{"compound": "Ba4TiSn3Si12O36", "space_group": "P312", "method": "DFT-r2SCAN", "volume [Å³ per atom]": 13.8}
{"compound": "Ca2Ac3NpN6", "space_group": "P-1", "method": "DFT-r2SCAN", "volume [Å³ per atom]": 18.0}